DFT results

* Tl3AsO4 (Imm2): r²SCAN formation energy -1.15 eV per atom